DFT results

- ScHfB₄ in Immm, spin-orbit: if heavy: the bands' velocities (r2SCAN, with PBEsol's spin-orbit correction) Drude plasma energy at the r2SCAN level, with any correction for the spin-orbit interaction 5.38 eV
- V6IrSi in Pm-3, double counting: fixed, kelvin: 600: r2SCAN+DMFT at 600 K with a fixed double counting smaller of the magnetic-ion shares of the valence and conduction band edge states in DMFT, taken as 0 when no gap exists or a wide band sets it 0.00 %
- SrLaZrTaO₄N₂ in Pc: HSE06 calculated Eg 2.35 eV
- V₃GaB₈ in P6/mmm: r2SCAN formation energy per atom -0.46 eV per atom
- NaCa₂ in P3̄m1: r2SCAN rigidity modulus 7 GPa, E 18 GPa
- VMo₄GeB₂ in I4/mcm: r2SCAN mass density 8.79 g/cc, ΔE vs. competing phases -12 meV per atom, E_coh 5.87 eV per atom, D(EF) 0.55 per eV per atom
- TlCu2TaTe4 in C2: r2SCAN+rVV10 atomic volume 29.8 A^3/atom
- sillenite PbBi₁₂O₂₀(301): r2SCAN γ_surf 0.58 J m⁻²
- gallium monoxide in Pnnm: r2SCAN clamped-ion permittivity ε∞ computed with the r2SCAN functional 4.23
- TiReO4 in P2/c, (11-1) surface: r2SCAN+rVV10 γ_surf 1.52 J m⁻²
- Li₃Ti₄O₈ in Pmm2: r2SCAN magnetic moment per atom 0.01 μB/atom
- Ge₄SiO₄Se₆ in I4̄: r2SCAN magnetic moment per atom 0.00 μB/atom
- Ba₂Sr₄PbFe₄O₁₀Br₆ in P4̄m2: r2SCAN+U rigidity modulus 21 GPa, E 53 GPa
- Rb₂ZnGaAs₂Br in I4̄m2: r2SCAN rigidity modulus 14 GPa, E 35 GPa
- ordered Mg₀.₅Hg₀.₅S in C2/m: HSE06 calculated Eg 2.70 eV
- GdAu₃O₆ in P3̄m1: HSE06 calculated minimum direct energy gap 3.57 eV, calculated fundamental gap including spin–orbit effects 3.15 eV
- thortveitite-type scandium pyrogermanate in C2/m: HSE06 calculated Eg 6.38 eV
- Zr₃TaO₃NS₄ in C2/m: MPB, on r2SCAN with the gap of HSE06 minimum pitch between two waveguides at 532 nm 457 nm
- rhodium vanadate in Cmcm: r2SCAN formation energy per atom -1.87 eV per atom
- Ta₂AgB₃ in Pmmn: r2SCAN+rVV10, with independent particles film extinction coefficient at 193 nm 1.97, film n at 193 nm 1.99, thickness giving an optical density (OD) of 3 at a wavelength of 193 nm 54 nm
- Rb₂ZnGeTe₄ in C2/c: r2SCAN+rVV10 atomic volume 36.8 A^3/atom
- π-phase tin selenide, NSP calculation: r2SCAN mass density 5.67 g/cc, E_coh 3.34 eV per atom [expt.: SnSe (Pnma): density 6.17 g/cm³ (273 K), cohesive energy 619 kJ/mol (heats of formation)]
- GdYO₂Te in I4mm: r2SCAN formation energy per atom -3.22 eV per atom
- ScPtIn in P6̄2m: r2SCAN α²F-weighted log-average phonon energy from r2SCAN 11.5 meV, London magnetic penetration depth of the defect-free crystal from r2SCAN 68 nm, coherence length ξ of the defect-free superconductor calculated with the r2SCAN functional 95 nm, r2SCAN superconducting gap anisotropy on the Fermi surface 58 %, λep⟨(ħω)²⟩ with the r²SCAN functional 173 meV²
- Sc6SbS4 in Cmcm: r2SCAN atomic volume 19.4 A^3/atom
- CaMgTaN₃ in Cc: r2SCANh calculated minimum direct energy gap 4.26 eV, mass density 5.42 g/cc, ΔE vs. competing phases 37 meV per atom
- TlTaO₃F₂ in Cc: HSE06 calculated Eg 2.91 eV
- Fe₂Co(102) in I4/mmm: r2SCAN γ_surf 2.82 J m⁻²
- ordered In₀.₂Al₀.₈As(120) in I4̄: r2SCAN+rVV10 ionization potential 5.55 eV
- Ba2Sn4Te5Se in P-3m1: r2SCAN+rVV10 mass density 5.91 g/cc, ΔE vs. competing phases 36 meV per atom, E_coh 3.70 eV per atom
- Sc2Ti3B10 in P6/mmm: r2SCAN formation energy per atom -1.03 eV per atom
- MgSc₃CrZr₃N₈ in R3̄m, wavelength: 633, thickness: 10: r2SCAN lowest principal plasma energy 4.07 eV, ratio of the second-largest to the largest principal plasma energy 0.99, optical transmission window width above the lowest-energy plasmon 0.00 eV, reflectivity at 633 nm 8 %, localised surface plasmon Q factor (−ε1/ε2) for 633 nm light 0.00, CIELAB lightness 42